{"compound": "tetragonal (P42/nmc) ZrO2 with uncompensated O vacancies on 3.12% of the O sites", "system": "unstrained Zr32O62 supercell", "method": "LDA", "remark": "not checked against measurements", "shortest axis of the pseudocubic unit cell [Å]": 5.026, "middle pseudocubic lattice parameter [Å]": 5.027, "length of the longest pseudocubic cell edge [Å]": 5.102}
{"compound": "P21/c HfO2 with 6.25% of the cations replaced by Si", "system": "in-plane lattice fixed to the polar phase's (001) plane at -3% biaxial strain, most stable orientation of this phase, one Hf30Si2O64 special quasirandom structure", "method": "LDA", "remark": "not checked against measurements", "shortest axis of the pseudocubic unit cell [Å]": 4.800, "middle pseudocubic lattice parameter [Å]": 5.051, "length of the longest pseudocubic cell edge [Å]": 5.315}
{"compound": "non-polar orthorhombic (Pbcn) Hf0.75Zr0.25O2 with uncompensated vacancies on 1.56% of the O sites", "system": "zero stress, one Hf24Zr8O63 special quasirandom structure (SQS)", "method": "GGA-PBEsol", "remark": "not checked against measurements", "shortest axis of the pseudocubic unit cell [Å]": 4.948, "middle pseudocubic lattice parameter [Å]": 5.178, "length of the longest pseudocubic cell edge [Å]": 5.662}
{"compound": "P21/c Hf0.5Zr0.5O2 co-doped with 6.25% Y and 6.25% Sc on the cation sublattice, charge-compensated by vacancies on 3.12% of O sites", "system": "zero stress, one Hf14Zr14Y2Sc2O62 special quasirandom structure (SQS)", "method": "HSE", "remark": "not checked against measurements", "shortest axis of the pseudocubic unit cell [Å]": 5.180, "middle pseudocubic lattice parameter [Å]": 5.183, "length of the longest pseudocubic cell edge [Å]": 5.332}